Computed values

Q: What does derived from the RPA on formation and cohesion (on r²SCAN's orbitals) give for Pd$_2$SnS$_{12}$ [No. 1]?
A: The E$_{form}$(RPA) normalised by the number of S atoms is -0.21 eV.